ZnS₂C₂Se₆F₆ in R3̄ / r2SCAN+D3(BJ) / ΔHf: -0.67 eV per atom
La₂Mo₂C₃ in C2/m / BEEF-vdW / ΔHf: -0.25 eV per atom